Simulation summary

r2SCAN+rVV10 gives the reaction BuSH → SBu* + H* (by S-H scission, opening one of the surface's Si-O bonds; BuSH = butanethiol) on amorphous SiO₂ with 4.1×10¹⁴ OH/cm² (1.45 nm² surface unit cell) (remark: one patch of a glass that a learned potential made; the slab has a lower form) a H-O distance at the transition state (a bond that the reaction forms) of 1.32 Å, a S-Si distance at the transition state (a bond that the reaction forms) of 2.30 Å, a S-H distance at the transition state (a bond that the reaction breaks) of 1.53 Å, a O-Si distance at the transition state (a bond that the reaction breaks) of 1.89 Å and a lower bound on the transition state's imaginary frequency of 1027 cm-1.